First-principles data

At the r2SCAN meta-GGA level, CaCF (C2/m) shows a field gradient Vzz (F) of -1.65 ×10²¹ V/m² and a field gradient's asymmetry (F) of 0.36.
At the r2SCAN meta-GGA level, Ba3Rh7P2 (R-3m) shows a field gradient Vzz (P) of -1.05 ×10²¹ V/m² and a field gradient's asymmetry (P) of 0.00.
At the r2SCAN meta-GGA level, Y2MgRu (P4/mmm) shows a field gradient Vzz (Y) of 1.22 ×10²¹ V/m², a field gradient's asymmetry (Y) of 0.00, a field gradient Vzz (Mg) of -0.17 ×10²¹ V/m², a field gradient's asymmetry (Mg) of 0.00, a quadrupole coupling size (Mg) of 0.820 MHz and a highest NQR line (Mg) of 0.246 MHz.
At the r2SCAN meta-GGA level, ZrMnAu6 (C2/m) shows a field gradient Vzz (Zr) of 3.13 ×10²¹ V/m², a field gradient's asymmetry (Zr) of 0.64, a quadrupole coupling size (Zr) of 13.3 MHz, a highest NQR line (Zr) of 3.74 MHz, a field gradient Vzz (Mn) of 0.42 ×10²¹ V/m² and a field gradient's asymmetry (Mn) of 0.86.
At the r²SCAN+rVV10 level, Ba8As5I (I-4) shows a field gradient Vzz (I) of 3.04 ×10²¹ V/m², a field gradient's asymmetry (I) of 0.00, a quadrupole coupling size (I) of 50.5 MHz and a highest NQR line (I) of 15.2 MHz.
At the r2SCAN meta-GGA level, RbLiU2S5 (I4/mcm) shows a field gradient Vzz (Rb) of -1.93 ×10²¹ V/m², a field gradient's asymmetry (Rb) of 0.00, a quadrupole coupling size (Rb) of 6.24 MHz, a highest NQR line (Rb) of 3.12 MHz, a field gradient Vzz (Li) of -0.091 ×10²¹ V/m² and a field gradient's asymmetry (Li) of 0.00.
At the r2SCAN meta-GGA level, Gd2W4O15 (P21/c) shows a field gradient Vzz (Gd) of 7.93 ×10²¹ V/m², a field gradient's asymmetry (Gd) of 0.40, a quadrupole coupling size (Gd) of 243 MHz and a highest NQR line (Gd) of 125 MHz.
At the r2SCAN meta-GGA level, V3RhN (Pm-3m) shows a field gradient Vzz (N) of -0.03 ×10²¹ V/m².
According to r2SCAN meta-GGA, L12 ZrRh3 (Pm-3m) has a field gradient Vzz (Zr) of 0.00 ×10²¹ V/m², a field gradient Vzz (Rh) of -4.51 ×10²¹ V/m² and a field gradient's asymmetry (Rh) of 0.00.
At the r2SCAN meta-GGA level, Sr2Rh4IrSn3 (P-4m2) shows a field gradient Vzz (Sr) of -1.35 ×10²¹ V/m², a field gradient's asymmetry (Sr) of 0.41, a quadrupole coupling size (Sr) of 9.97 MHz and a highest NQR line (Sr) of 1.64 MHz.
According to r²SCAN+rVV10, (NH4)2Zn(H2P2O7)2·2H2O (P-1) has a field gradient Vzz (N) of 0.39 ×10²¹ V/m², a field gradient's asymmetry (N) of 0.84, a quadrupole coupling size (N) of 0.193 MHz, a highest NQR line (N) of 0.185 MHz, a field gradient Vzz (Zn) of 3.02 ×10²¹ V/m² and a field gradient's asymmetry (Zn) of 0.73.
At the r2SCAN meta-GGA level, LiYPt2Ge2 (P-3m1) shows a field gradient Vzz (Li) of 0.03 ×10²¹ V/m², a field gradient Vzz (Y) of -2.37 ×10²¹ V/m², a field gradient's asymmetry (Y) of 0.00, a field gradient Vzz (Ge) of 10.8 ×10²¹ V/m², a field gradient's asymmetry (Ge) of 0.00 and a quadrupole coupling size (Ge) of 51.1 MHz.
According to r2SCAN meta-GGA, YMgGa4 (Immm) has a field gradient Vzz (Ga) of 3.74 ×10²¹ V/m², a field gradient's asymmetry (Ga) of 0.27, a quadrupole coupling size (Ga) of 15.5 MHz and a highest NQR line (Ga) of 7.83 MHz.
At the r2SCAN meta-GGA level, Au6InGa (P4/mmm) shows a field gradient Vzz (Ga) of -0.17 ×10²¹ V/m², a field gradient's asymmetry (Ga) of 0.00, a quadrupole coupling size (Ga) of 0.702 MHz and a highest NQR line (Ga) of 0.351 MHz.
At the r2SCAN meta-GGA level, ScZr3Ti2 (P-62m) shows a field gradient Vzz (Sc) of 2.97 ×10²¹ V/m², a field gradient's asymmetry (Sc) of 0.00, a quadrupole coupling size (Sc) of 15.8 MHz, a highest NQR line (Sc) of 3.38 MHz, a field gradient Vzz (Zr) of 3.78 ×10²¹ V/m² and a field gradient's asymmetry (Zr) of 0.47.
According to r2SCAN meta-GGA, CuAl (I41/amd) has a field gradient Vzz (Cu) of -0.62 ×10²¹ V/m², a field gradient's asymmetry (Cu) of 0.00, a quadrupole coupling size (Cu) of 3.29 MHz, a highest NQR line (Cu) of 1.65 MHz, a field gradient Vzz (Al) of 0.07 ×10²¹ V/m² and a field gradient's asymmetry (Al) of 0.00.